First-principles data

The Pd_Hf defect in monoclinic HfO2 (charge +2, spin 1, about C1 symmetry, nucleus: Hf with 7 O at 2.02 to 2.29 Å, 2.29 Å from the atom with the most spin) was studied in r²SCAN on HSE06 geometries (remark: hardly checked against measurements for such a metal; the isotropic part lacks core polarization), where its isotropic hyperfine coupling constant of ¹⁷⁷Hf equals -13.8 MHz and its dipolar ¹⁷⁷Hf hyperfine coupling constant T (A∥ = a_iso + 2T) equals -0.43 MHz.